[HSE06 (partly with r²SCAN force constants) + T-matrix and Boltzmann transport] wurtzite AlN in P63mc, Cr on Al's site, charge +1, 2 unpaired electrons, no free-carrier scattering, 1e20 defects/cm³, averaged over directions (remark: the same calculation in r2SCAN missed its lab check on dopants that give free carriers; the defect's scattering is probably a little low; leaves out scattering by the defect's spin or reorientation): LTC at room temperature with the defect modelled solely by changes in interatomic force constants = 293 W/mK
[r²SCAN + T-matrix and Boltzmann transport] ZB indium arsenide, substitutional yttrium impurity at the indium site (Y_In), neutral charge state (remark: this method missed its lab check; the host's gap nearly or wholly closes in this functional): lattice heat conductivity for 1 × 10¹⁷ defects per cubic centimetre at room temperature = 24.1 W/mK, lattice thermal conductivity κ_L (300 K, 1e18 defects/cm³) = 23.8 W/mK, phononic thermal conductivity at room temperature with 1 × 10¹⁹ defects per cubic centimetre = 21.2 W/mK, 300 K lattice thermal conductivity at a defect density of 1E20 cm-3 = 13.6 W/mK, lattice part of the thermal conductivity at room temperature with 1 × 10²¹ defects per cm³ = 6.75 W/mK
[r²SCAN + T-matrix and Boltzmann transport] zincblende aluminum phosphide in F-43m, substitutional antimony impurity at the aluminum site (Sb_Al), defect charge +2, carrier-phonon scattering not included (remark: this method missed its lab check on dopants that give free carriers; the defect's scattering is probably a little low): lattice heat conductivity for 1 × 10¹⁷ defects per cubic centimetre at room temperature = 105 W/mK, lattice thermal conductivity κ_L (300 K, 1e18 defects/cm³) = 102 W/mK, phononic thermal conductivity at room temperature with 1 × 10¹⁹ defects per cubic centimetre = 83.4 W/mK, 300 K lattice thermal conductivity at a defect density of 1E20 cm-3 = 42.6 W/mK, lattice part of the thermal conductivity at room temperature with 1 × 10²¹ defects per cm³ = 13.8 W/mK
[HSE06 (partly with r²SCAN force constants) + T-matrix and Boltzmann transport] 3C-SiC in F-43m, Ti on Si's site, neutral (remark: the same calculation in r2SCAN missed its lab check; may not be converged in the phonon mesh; from a small supercell, whose images affect the defect strongly): lattice heat conductivity for 1 × 10¹⁷ defects per cubic centimetre at room temperature = 540 W/mK, lattice thermal conductivity κ_L (300 K, 1e18 defects/cm³) = 530 W/mK, phononic thermal conductivity at room temperature with 1 × 10¹⁹ defects per cubic centimetre = 463 W/mK, 300 K lattice thermal conductivity at a defect density of 1E20 cm-3 = 291 W/mK, lattice part of the thermal conductivity at room temperature with 1 × 10²¹ defects per cm³ = 133 W/mK
[HSE06 (partly with r²SCAN force constants) + T-matrix and Boltzmann transport] indium gallium zinc oxide (ZnInGaO4) in R3m, substitutional arsenic impurity at the gallium site (As_Ga), ordered structural model, uncharged defects at 1 × 10²⁶ m⁻³, orientation-averaged (remark: the same calculation in r2SCAN missed its lab check; the real, disordered material conducts heat much less well): lattice thermal conductivity at room temperature with a boundary scattering length of 20 nm = 4.71 W/mK, lattice thermal conductivity at room temperature with a boundary scattering length of 100 nm = 7.36 W/mK, lattice thermal conductivity at room temperature with a boundary scattering length of 1000 nm = 11.6 W/mK
[r²SCAN + T-matrix and Boltzmann transport] zincblende GeSi, substitutional erbium impurity at the silicon site (Er_Si), ordered supercell, defect charge -1, Er displaced from the lattice site after relaxation, excluding scattering by free carriers (remark: this method missed its lab check on dopants that give free carriers; the real, disordered material conducts heat much less well; rough, as an atom is too loosely held to be harmonic): lattice heat conductivity for 1 × 10¹⁷ defects per cubic centimetre at room temperature = 125 W/mK, lattice thermal conductivity κ_L (300 K, 1e18 defects/cm³) = 112 W/mK, phononic thermal conductivity at room temperature with 1 × 10¹⁹ defects per cubic centimetre = 68.2 W/mK, 300 K lattice thermal conductivity at a defect density of 1E20 cm-3 = 23.1 W/mK
[r²SCAN + T-matrix and Boltzmann transport] BN in F-43m, Zn on the B site, 1E20 defects/cc, defect charge -1, free-carrier scattering off (remark: this method missed its lab check on dopants that give free carriers; the defect's scattering is probably a little low): lattice thermal conductivity at room temperature with a boundary scattering length of 20 nm = 56.0 W/mK, lattice thermal conductivity at room temperature with a boundary scattering length of 100 nm = 135 W/mK, lattice thermal conductivity at room temperature with a boundary scattering length of 1000 nm = 228 W/mK
[PBEsol (partly with r²SCAN force constants) + T-matrix and Boltzmann transport] carbon (C) in Fd-3m, oxygen on a lattice site (O_C), q = +2, n_def = 1 × 10²⁰ cm⁻³, no scattering by free carriers (remark: the same calculation in r2SCAN missed its lab check on dopants that give free carriers; from a small supercell, whose images affect the defect strongly): κ_L (300 K, defect mass perturbation only) = 1990 W/mK, LTC at room temperature with the defect modelled solely by changes in interatomic force constants = 858 W/mK